Simulation summary

formula, space group, functional, calculated minimum direct band gap [eV], crystal density [g/cm3]
Mg2AsCl, R-3m, HSE06+D3, 2.80, 2.66